Computed values

CdZnGe2P4 [I-4]; PBEsol, with HSE06's band energies; p-type weighted mobility μp(md*/m0)^(3/2) 140 cm² V⁻¹ s⁻¹; μh ⊥ c (tetragonal, trigonal or hexagonal) 270 cm² V⁻¹ s⁻¹
YZnPO [R-3m]; HSE06; computed lowest direct bandgap 2.12 eV
Zr3AlN [Pm-3m]; r2SCAN; volume per atom 18 Å3/atom
Cd2SnSiN4 [Pmn2_1]; r2SCAN; net spin moment 0.0 Bohr magnetons per atom
NaTaSiO5 [C2/c]; HSE06; computed lowest direct bandgap 5.50 eV
BaSi4O9 [P-6c2]; BSE on r2SCAN; linear dichroism at the O 1s absorption edge 0.978 Mb; Bethe-Salpeter exciton binding energy Eb of the first O 1s absorption peak -0.1 eV
Al2GeTe [I-42d]; HSEsol; high-frequency dielectric constant 9.88; lowest zone-center optical phonon frequency 74 cm-1; highest phonon frequency at Γ with the non-analytical term correction 410 cm-1
Γ-Fe4Zn9; r2SCAN; ρ 7.67 g/cm3; ΔE vs. competing phases -9 meV atom⁻¹; crystal binding energy relative to isolated atoms 2.47 eV atom⁻¹; DOS at EF 0.30 per eV per atom
Cu2HgSiTe2Se2 [Fmm2]; r2SCAN+rVV10; ρ 6.41 g/cm3; ΔE vs. competing phases 37 meV atom⁻¹; crystal binding energy relative to isolated atoms 3.23 eV atom⁻¹
MgHg2Cd2Te5 [I-4m2]; r2SCAN; ρ 6.11 g/cm3; ΔE vs. competing phases 4 meV atom⁻¹; crystal binding energy relative to isolated atoms 2.13 eV atom⁻¹
EuGdAlO4 [I4mm]; HSE06; computed VBM–CBM gap 1.1 eV
melilite-type Er2Be2SiO7; r2SCANh (remark: 4f levels left out); computed VBM–CBM gap 6.7 eV
NdYI3 [C2/m], temperature: 300, mass of: I, mass: 35.5; Boltzmann equation in r2SCAN+rVV10, with I's mass set to 35.5; coherence fraction κC/(κP + κC) at 300 K from r2SCAN BTE calculations with one element's mass modified 2.96 %; four-phonon scattering fraction for heat-carrying modes at 300 K from the Boltzmann transport equation with r2SCAN and an altered atomic mass for one element 5.6 %; mean free path Λ50 at which the normalized cumulative κ_lat reaches 0.5 (r²SCAN BTE, one element's mass modified, T = 300 K) 34.0 nm; r2SCAN phonon thermal conductivity in the a direction at 300 K from Boltzmann transport theory with one element's mass artificially altered 1.03 W/mK; κl,b (300 K, BTE, r2SCAN, mass substitution on one element) 5.33 W/mK; κL along c at 300 K (r2SCAN BTE, mass of one atomic species changed) 1.47 W/mK
Dy4Te3S4 [C2/m]; r2SCAN+D4; E_form -2.0 eV atom⁻¹
Ba5SiI4 [I4/m]; r2SCAN; net spin moment 0.0 Bohr magnetons per atom
SrCu2O2 [I4_1/amd], temperature: 300; PET-MAD, anharmonic (SCPH), static frequency at 300 K, on a structure that the potential relaxed and DFT didn't; lowest static optical phonon frequency at Γ (SCPH, ML potential, 300 K) 58 cm-1